{"compound": "CdAl4As4S", "space_group": "R3m, No. 160", "method": "HSE06 hybrid DFT", "calculated smallest direct gap [eV]": 2.422}
{"compound": "Sn2Sb2STe4", "space_group": "P-3m1, No. 164", "method": "PBE0", "calculated band gap [eV]": 0.98}
{"compound": "Ga2B4As3Bi3", "space_group": "P3m1, No. 156", "method": "ωB97X", "calculated band gap [eV]": 4.51}
{"compound": "LaNiGe2Sn", "space_group": "I4mm", "system": "on the lattice of LaPtGe2Sn", "method": "r2SCAN+rVV10", "calculated band gap [eV]": 0.00}
{"compound": "MoGe (molybdenum germanide)", "space_group": "P2_13, No. 198", "method": "PET-OMAD-S (machine-learned potential)", "lowest optical phonon at the zone centre (negative if imaginary) [cm⁻¹]": 113.4}
{"compound": "NbGeP", "space_group": "P4/nmm, No. 129", "method": "DFT-LDA", "remark": "doubtful: it includes the strain energy of another functional's geometry", "formation energy [eV per atom]": -0.60}
{"compound": "LaPdMnGe2 (lanthanum palladium manganese germanide)", "space_group": "I-4m2, No. 119", "system": "+1% isotropic strain within the (110) plane", "method": "AM05+SOC", "density of states within about 0.2 eV of the Fermi level [states/eV per atom]": 0.486, "largest spin moment on one atom [μB]": 3.503, "largest orbital moment on one atom, in size [μB]": 0.014}
{"compound": "In4GaAs3Sb2", "space_group": "R3m, No. 160", "method": "r2SCAN meta-GGA", "volume [Å³ per atom]": 30.0}